Within DFT (PBE), L12 MnNi₃ is found to have a cell parameter a of 3.567 Å, a ρ of 8.450 g/cm^3 and a mean nearest-neighbor separation of 2.522 Å. Measurements on it find a = 3.59 Å (L1_2). orthorhombic Fe₃Co₅B₄ in Amm2 was studied in DFT (PBE), where its cell parameter a equals 7.153 Å, its lattice parameter b equals 4.213 Å, its c lattice constant equals 7.021 Å, its ρ equals 7.933 g/cm^3, its mean nearest-neighbor separation equals 2.100 Å and its minimum first-shell coordination distance d_min of Fe equals 2.145 Å. rock-salt YAs in Fm-3m was studied in DFT (PBE), where its cell parameter a equals 5.821 Å, its ρ equals 5.518 g/cm^3, its mean nearest-neighbor separation equals 2.910 Å, its minimum first-shell coordination distance d_min of As equals 2.910 Å and its maximum distance from As to its first-shell neighbors equals 2.910 Å. In experiments on it, a = 5.796 Å (NaCl structure) and the density is 5.59 g/cm³ (cubic). Within DFT (PBEsol), a sheet of ZrSnS4 (+0.75% uniaxial strain in its plane, at right angles to a shortest lattice vector) is found to have a cell parameter a of 3.625 Å, a lattice parameter b of 6.425 Å, a mean nearest-neighbor separation of 2.546 Å, a distance between the outermost atomic planes of 2.919 Å, a minimum first-shell coordination distance d_min of Zr of 2.544 Å and a maximum distance from Zr to its first-shell neighbors of 2.616 Å. InAl3N4 in P3m1 was studied in DFT (PBE), where its cell parameter a equals 3.229 Å, its c lattice constant equals 10.55 Å, its ρ equals 4.391 g/cm^3 and its mean nearest-neighbor separation equals 1.925 Å. VNb2TaO8 in P2/m was studied in DFT (PBE), where its cell parameter a equals 4.843 Å, its c lattice constant equals 9.709 Å, its ρ equals 6.509 g/cm^3, its mean nearest-neighbor separation equals 1.977 Å and its lattice parameter β (conventional cell) equals 90.22 degrees. tetragonal Fe₂CoNi₂ in I4mm was studied in DFT (PBEsol), where its cell parameter a equals 2.455 Å, its c lattice constant equals 17.77 Å, its ρ equals 8.937 g/cm^3 and its mean nearest-neighbor separation equals 2.451 Å. tetragonal Mn₂PdZn in P4/mmm was studied in DFT (PBEsol), where its cell parameter a equals 3.085 Å, its c lattice constant equals 5.757 Å, its ρ equals 8.538 g/cm^3 and its mean nearest-neighbor separation equals 2.602 Å. monoclinic K₃GdO₃ in C2/m was studied in PBE+U, where its cell parameter a equals 7.511 Å, its lattice parameter b equals 12.24 Å, its c lattice constant equals 7.067 Å and its lattice parameter β (conventional cell) equals 96.40 degrees. A 2D sheet of Hf₂PtS₅Se (uniaxial ΔL/L_0 = -1% along the in-plane direction orthogonal to a shortest lattice vector) was studied in DFT (PBE), where its cell parameter a equals 3.653 Å, its lattice parameter b equals 18.07 Å, its mean nearest-neighbor separation equals 2.486 Å, its distance between the outermost atomic planes equals 3.255 Å, its minimum first-shell coordination distance d_min of Pt equals 2.426 Å and its maximum distance from Pt to its first-shell neighbors equals 2.557 Å. Li4AgF5 in R-3m was studied in DFT (PBE), where its cell parameter a equals 2.929 Å, its c lattice constant equals 38.76 Å, its ρ equals 3.989 g/cm^3 and its mean nearest-neighbor separation equals 2.087 Å. Within DFT (PBEsol), tetragonal ZrNi₄As₂ in P4₂/mnm (under biaxial strain of -2% in the (001) plane) is found to have a cell parameter a of 6.852 Å, a c lattice constant of 3.793 Å, a ρ of 8.873 g/cm^3, a mean nearest-neighbor separation of 2.373 Å, a minimum first-shell coordination distance d_min of Zr of 2.743 Å and a maximum distance from Zr to its first-shell neighbors of 3.113 Å. trigonal TiWN in P31m (under biaxial strain of -1.2% in the (0001) plane) was studied in DFT (PBE), where its cell parameter a equals 5.078 Å, its c lattice constant equals 4.858 Å, its ρ equals 11.28 g/cm^3, its mean nearest-neighbor separation equals 2.074 Å, its minimum first-shell coordination distance d_min of W equals 2.066 Å and its maximum distance from W to its first-shell neighbors equals 2.105 Å. cubic Ti in Im3̄m (at 20 GPa) was studied in DFT (PBE), where its cell parameter a equals 3.098 Å, its ρ equals 5.346 g/cm^3, its mean nearest-neighbor separation equals 2.683 Å, its minimum first-shell coordination distance d_min of Ti equals 2.683 Å, its maximum distance from Ti to its first-shell neighbors equals 2.683 Å and its volume strain ε_V equals -13.75 %. In the lab, Ti (β, bcc, Im-3m) at ambient pressure shows a = 3.307 Å (above 882 C) and a density of 4.32 g/cm³ (high-temperature phase, actual measurement temperature unclear). Within DFT (PBEsol), Mn3O4 in Fd-3m (at 8 GPa) is found to have a cell parameter a of 8.081 Å, a ρ of 5.760 g/cm^3, a mean nearest-neighbor separation of 1.920 Å and an average distance from the Mn site to its first coordination shell of 1.926 Å. As measured, Mn3O4 (tetragonal, I41/amd) at ambient pressure has a density of 4.84 g/cm³ (298 K). Within DFT (PBE), Co5Ni5B2 in F-43m is found to have a cell parameter a of 9.847 Å.